Calculated properties

With r2SCAN on r2SCAN+rVV10 geometries, we obtain for a surface Al atom (bonded to 6 O; 3.6 Å below the adsorbate-free surface's top heavy atom) beside reacted F2 (split into 2 × F (on Al)) on am-Al2O3 with a surface OH concentration of 7.2 per nm² (surface concentration Γ = 0.90 nm⁻²) (remark: one small patch, and a learned potential made the glass; the surface is metastable, as it has a lower form; other products may be lower) an Al Bader charge (ground state) of 2.51 e and an Al Bader charge (core-hole state, incl. hole charge) of 2.99 e.